According to HSE06 on r2SCAN geometries, a Zn atom (bonded to 3 O; 3.33 Å from the defect) at an O vacancy (charge 0; the missing O was bonded to 3 In; nearest metals In at 1.9 Å, In at 2.0 Å, In at 3.0 Å, Zn at 3.3 Å and In at 3.6 Å) in amorphous InGaZnO4 of low density (4.75 g/cm³) (remark: such values missed their lab check; a learned potential made the glass) has a quadrupole coupling C_Q of ⁶⁷Zn of 54.9 MHz.